Computed values

According to r2SCAN, melilite-type La2Be2GeO7 has a B_0 of 152 GPa.
In experiments on LiYF4 (I41/a), the bulk modulus is 81 GPa. According to r2SCAN, YLF (YLF) has a B_0 of 87 GPa.
At the r2SCAN level, monoclinic Ag2 Cd1 Ge1 Se1 Te3 (space group Cm, No. 8) shows a B_0 of 44 GPa.
At the r2SCAN+U level, orthorhombic Co1 F3 H1 (space group Pnma, No. 62) shows a B_0 of 24 GPa.
According to r2SCAN, Be2SnGeAs4 (space group I-4) has a B_0 of 72 GPa.
According to r2SCAN+rVV10, trigonal Cd1 Mg2 Se2 Te1 (space group P3m1, No. 156) has a B_0 of 47 GPa.
According to r2SCAN+rVV10, orthorhombic Mg9 Ni4 Sc11 (space group Cmmm, No. 65) has a B_0 of 61 GPa.
According to r2SCAN+rVV10, monoclinic Ca5 N6 Si2 (space group C2/c, No. 15) has a B_0 of 107 GPa.
At the r2SCAN+rVV10 level, rhombohedral ordered SnTe0.875S0.125 (space group R3m, No. 160) shows a B_0 of 38 GPa.
According to r2SCAN+rVV10, tetragonal Al1 Cd2 Cu1 Te4 (space group I-42m, No. 121) has a B_0 of 50 GPa.
At the PBEsol level, tetragonal Ge1 In2 Se1 (space group I-42d, No. 122) shows a B_0 of 46 GPa.
At the r2SCAN level, rhombohedral Ir3 O8 Rb2 (space group R-3m, No. 166) shows a B_0 of 74 GPa.